Calculated properties

K6O(SO4)2 in Fm-3m by HSE -> calculated bandgap 3.75 eV
WAl2C3(001) surface in Cmc21, no. 36 by r²SCAN (remark: may be polar) -> surface energy σ 2.31 J/m2